DFT results

When a substitutional tantalum impurity at the aluminum site (TaAl) in wurtzite AlN (#186) (charge state 0, 2 unpaired spins) is calculated with r2SCAN, the on-site force constant of Ta along the softest direction is 12.9 eV/Å², the on-site IFC of Ta (intermediate axis) is 31.6 eV/Å² and the on-site IFC of Ta (stiffest axis) is 31.6 eV/Å².

When a substitutional tantalum impurity at the indium site (TaIn) in zinc blende InP (charge state +2) is calculated with PBEsol (remark: from a small supercell, whose images affect the defect strongly), the on-site IFC of Ta (isotropic) is 17.9 eV/Å².

When Ta on Si's site in zinc-blende GeSi (F-43m) (ordered model, charge +1, Ta relaxed off the site, like an interstitial beside a vacancy) is calculated with HSE06 (remark: from a small supercell, whose images affect the defect strongly), the on-site force constant of Ta along the softest direction is 13.0 eV/Å², the on-site IFC of Ta (intermediate axis) is 16.2 eV/Å² and the on-site IFC of Ta (stiffest axis) is 18.2 eV/Å².

When a substitutional tantalum impurity at the indium site (TaIn) in zinc indium gallium oxide ZnInGaO4 (#160) (ordered structure, +2 charge state) is calculated with PBEsol (remark: its small supercell probably lowers the symmetry), the on-site force constant of Ta along the softest direction is 16.2 eV/Å², the on-site IFC of Ta (intermediate axis) is 26.6 eV/Å² and the on-site IFC of Ta (stiffest axis) is 26.7 eV/Å².

When Ta on Si's site in 4H-SiC (P63mc) (4H polytype, quasi-cubic (k) Si site, charge +1) is calculated with r2SCAN, the on-site force constant of Ta along the softest direction is 29.8 eV/Å², the on-site IFC of Ta (intermediate axis) is 35.6 eV/Å² and the on-site IFC of Ta (stiffest axis) is 35.6 eV/Å².

We ran PBEsol on a substitutional tantalum impurity (TaGe) in alpha-Ge (q = -1, spin state 2S = 2) (remark: from a small supercell, whose images affect the defect strongly; the host's gap nearly or wholly closes in this functional; sensitive to a small gap between the defect's levels) and found that its on-site IFC of Ta (isotropic) is 15.0 eV/Å².

When a substitutional tantalum impurity at the aluminum site (TaAl) in B3 AlP (charge state 0, 2 unpaired spins) is calculated with r2SCAN, the on-site IFC of Ta (isotropic) is 16.3 eV/Å².

We ran PBEsol on Ta on Sn's site in rutile SnO2 (P42/mnm) (charge +1) and found that its on-site force constant of Ta along the softest direction is 20.4 eV/Å², its on-site IFC of Ta (intermediate axis) is 25.3 eV/Å² and its on-site IFC of Ta (stiffest axis) is 33.5 eV/Å².